| Formula | Symmetry | Case | Functional | Remark | Electron effective mass m* [m_0] |
|---|---|---|---|---|---|
| SrPO3F | P2_1/c | - | GGA-PBEsol | - | 0.48 |
| TlCdZnAgS4 | I-4 | - | HSE | - | 0.15 |
| MgCaC3 | Pmn2_1 | - | r²SCAN | - | 0.57 |
| Cd2SiGeP4 | I-4 | - | GGA-PBEsol | - | 0.23 |
| WCa2O5 | C2 | - | GGA-PBEsol | - | 2.45 |
| ZnSr2O2I2 | I4/mmm | 2D sheet, 1 ML | EV93 | - | 0.42 |
| Sn2CdI6 | C2/m | - | r²SCAN+D3(BJ) | - | 0.41 |
| Sc4C3 | I-43d | - | r²SCAN+SOC | - | 0.20 |
| AuCuB2S4 | P1 | - | GGA-PBEsol | doubtful | 0.83 |
| SrKBr3 | Cmcm | - | GGA-PBEsol | - | 0.34 |
| RbPt2Se2S | C2/m | - | r²SCAN | - | 0.41 |
| alpha-SnSe | Pnma | sheet, 1 layer | r²SCAN+rVV10 | - | 0.17 |
| ZrRb2Cl4Br2 | I4/m | - | DFT-LDA | - | 2.35 |
| Y2Sb4O8BrCl | I4/mmm | - | DFT-LDA | - | 0.22 |
| Ag8Si3GeS12 | P1 | - | r²SCAN | - | 0.27 |
| Bi7SbS12 | Pm | - | rev-vdW-DF2 | - | 0.43 |
| Ba4PI5 | C2/m | - | optB88-vdW | doubtful | 0.77 |
| NbSe2Cl2 | P-1 | 2D sheet, 2L | TASK | - | 1.99 |
| Cd3MgS2Se2 | R3m | - | r²SCAN+D3(BJ)-ATM | - | 0.15 |
| Ac2S2Te | P-3m1 | - | TASK | - | 0.57 |
| Zn2InAsN4 | Pmn21 | - | mBEEF | - | 0.15 |
| Tl2ScLuSe4 | P2/m | - | GGA-PBEsol | doubtful | 0.74 |
| Cs4RhO4 | C2/m | - | GGA-PBEsol | doubtful | 2.86 |
| BiScS3 | P2_1/m | - | r²SCAN | - | 0.70 |